DFT results

OH-terminated amorphous SiO<sub>2</sub> (4.1 OH nm⁻²), C atom (in C3H9HfNO; bonded to 3 H and N) of the adsorbed product of the step (O)2Hf(NEtMe)2* + H2O → (O)2Hf(NEtMe)(OH)* + HNEtMe (earlier: Hf(NEtMe)4 binds at O-H and loses NEtMe as HNEtMe, then the grafted group loses NEtMe as HNEtMe to another O-H), adsorbed at an areal density of 0.69/nm²
functional: r2SCAN ΔSCF on r2SCAN+rVV10 geometries
remark: not checked against measurements; one small patch, and a learned potential made the glass; the surface is metastable, as it has a lower form; the product may have lower forms
carbon 1s core-electron binding-energy shift relative to C bonded to 3 H and N in gaseous Hf(NEtMe)4, averaged over 4 such atoms: 0.16 eV
initial-state C 1s chemical shift relative to C bonded to 3 H and N in gaseous Hf(NEtMe)4, averaged over 4 such sites: 0.59 eV
final-state effect on the carbon 1s binding-energy shift relative to carbon bonded to 3 H and N in gas-phase Hf(NEtMe)4, averaged over 4 such sites: -0.43 eV

the reaction Si3H8* + Cl* → SiH3SiH2SiH2* + HCl* on Si-terminated MnP-type RhSi(011) (axes b < a < c) precovered with 7.6 Cl per nm², 1.58 nm² cell
functional: rev-vdW-DF2
remark: the layer rearranges into a higher form than its reference, and a lower one may exist
length of the breaking Si-H bond in the transition state: 1.76 Å
H-Cl bond length in the transition state (forming bond): 1.66 Å
magnitude of the TS imaginary frequency with the slab atoms held fixed: 700 cm^-1
net QTAIM charge on the adsorbate in the transition state: -0.02 e
ZPE correction to E<sub>a</sub>,fwd: -0.07 eV

OH adsorbed on Ir(111) precovered with 3.9 CO per nm², 1.03 nm² cell
functional: optB88-vdW//rev-vdW-DF2
remark: the same calculation in rev-vdW-DF2 missed its lab check on clean surfaces
formation energy ΔE<sub>f</sub> with respect to gaseous H<sub>2</sub>O and H<sub>2</sub>: 0.24 eV
change in E<sub>ads</sub> with respect to the pristine surface (positive = less strongly bound): 0.07 eV

hexagonal lanthanum(III) oxide [P-3m1, No. 164], Al–vacancy defect pair (Al<sub>La</sub>–V<sub>O</sub>), charge +1, spin 1/2, on the O site with 6 La at a mean 2.73 Å, about Cs symmetry, nucleus: La with 7 O at 2.32 to 2.73 Å, 7.43 Å from the atom with the most spin, mean of 2 alike
functional: DD-PBE0 on HSE06 geometries
net spin within the atom's Voronoi cell: 0.001 electrons

reaction cyclo[CCHCHCHCHCHCHCH]* → CHCHCHCHCHCCHCH* on Al/Cu-terminated η2-CuAl(001) (axes b < c < a)
functional: optB88-vdW//rev-vdW-DF2
remark: the same calculation in rev-vdW-DF2 missed its lab check
reaction barrier measured from the adsorbed reactant: 1.21 eV

aluminum arsenide (AlAs) [F-43m, No. 216], Si_As at the Al core of the 90° Shockley partial dislocation, Burgers vector 1/6⟨112⟩, line along ⟨110⟩, glide plane (111), core structure: glide set, with the double-period reconstruction, one defect per 16.1 Å of line
functional: r2SCAN
remark: this method missed its lab check in Si
dislocation binding energy of the defect with charge 0, positive if attractive: 0.92 eV

aluminum nitride (AlN), Sc–Sc defect pair (Sc<sub>Al</sub>–Sc<sub>Al</sub>), charge 0, atom: Sc with 5 N at 2.04 to 2.88 Å, part of the defect
functional: HSE06 ΔSCF on r2SCAN geometries
remark: such values missed their lab check, which had only other elements
Sc 2p BE shift referenced to the scandium-on-aluminum defect with charge 0: -0.07 eV

HCOOH* dissociation into HCO* and OH* on O-precovered Ru(10-15) (8.9 O/nm²), A = 1.35 nm²
functional: r2SCAN+rVV10//rev-vdW-DF2
remark: not checked against measurements; the layer rearranges into a higher form than its reference, and a lower one may exist; the search may have missed a lower arrangement of the layer
ΔE of reaction with adsorbates at infinite separation: 0.25 eV